1. Nb2VSi6 in C222: PET-OMat-S (machine-learned potential) Voigt–Reuss–Hill shear modulus 122.7 GPa, Hill Young's modulus EH 297.0 GPa